gaseous MoCl3, name: molybdenum trichloride / r2SCAN-D4//ωB97X-D3(BJ) (remark: not checked against measurements) / vertical ionization energy 8.90 eV / adiabatic ionization energy (AIE) 8.77 eV / vertical electron affinity 1.64 eV / EA_ad 2.31 eV / VDE (anion) 2.93 eV
gaseous ZrCl3(dmp), name: trichloro(3-dimethylaminopropyl)zirconium / ωB97M-V//ωB97X-D3(BJ) (remark: not checked against measurements) / vertical ionization energy 9.18 eV / adiabatic ionization energy (AIE) 7.98 eV / vertical electron affinity 0.42 eV / EA_ad 0.92 eV / VDE (anion) 1.28 eV
gaseous SiCl2(NCMe), name: (acetonitrile)dichlorosilicon / r2SCAN-D4//ωB97X-D3(BJ) (remark: not checked against measurements) / vertical ionization energy 8.01 eV / adiabatic ionization energy (AIE) 7.09 eV / adiabatic electron affinity for forming the anion as weakly bound fragments 1.37 eV / E(neutral) − E(anion) at the optimised anion geometry (weakly bound fragments) 2.07 eV
gaseous BaMe2, name: dimethylbarium / ωB97M-V//ωB97X-D3(BJ) (remark: not checked against measurements) / vertical ionization energy 6.99 eV / adiabatic ionization energy (AIE) 6.29 eV / vertical electron affinity 0.41 eV / EA_ad 0.48 eV / VDE (anion) 0.48 eV
gaseous WCl3(OH), name: trichloro(hydroxo)tungsten / PBE0-D3(BJ)//ωB97X-D3(BJ) (remark: not checked against measurements) / vertical ionization energy 8.05 eV / adiabatic ionization energy (AIE) 7.62 eV / vertical electron affinity 1.11 eV / EA_ad 2.00 eV / VDE (anion) 2.92 eV
gaseous In(OH2), name: aquaindium / PBE0-D3(BJ)//ωB97X-D3(BJ) (remark: not checked against measurements) / vertical ionization energy 5.10 eV / adiabatic ionization energy (AIE) 5.07 eV / adiabatic electron affinity for forming the anion as weakly bound fragments 0.61 eV / E(neutral) − E(anion) at the optimised anion geometry (weakly bound fragments) 0.70 eV
gaseous C6HF5, name: pentafluorobenzene / PBE0-D3(BJ)//ωB97X-D3(BJ) / vertical ionization energy 9.70 eV / adiabatic ionization energy (AIE) 9.30 eV
gaseous ZnEt(NiPr2), name: (diisopropylamido)(ethyl)zinc / r2SCAN-D4//ωB97X-D3(BJ) (remark: not checked against measurements) / vertical ionization energy 7.01 eV / adiabatic ionization energy (AIE) 6.79 eV
gaseous B(SH)3, name: tris(sulfanyl)borane / B2GP-PLYP-D3(BJ)//ωB97X-D3(BJ) (remark: not checked against measurements) / vertical ionization energy 9.74 eV / adiabatic ionization energy (AIE) 9.56 eV
gaseous IrCp(CO)(PH3), name: carbonyl(cyclopentadienyl)(phosphine)iridium / ωB97M-V//ωB97X-D3(BJ) (remark: not checked against measurements) / vertical ionization energy 6.96 eV / adiabatic ionization energy (AIE) 6.64 eV
gaseous SiS, name: silicon monosulfide / ωB97M-V//ωB97X-D3(BJ) / vertical ionization energy 10.47 eV / adiabatic ionization energy (AIE) 10.20 eV
gaseous LiF, name: lithium fluoride / ωB97M-V//ωB97X-D3(BJ) (remark: not checked against measurements) / vertical ionization energy 11.53 eV / adiabatic ionization energy (AIE) 10.96 eV / vertical electron affinity 0.18 eV / VDE (anion) 0.22 eV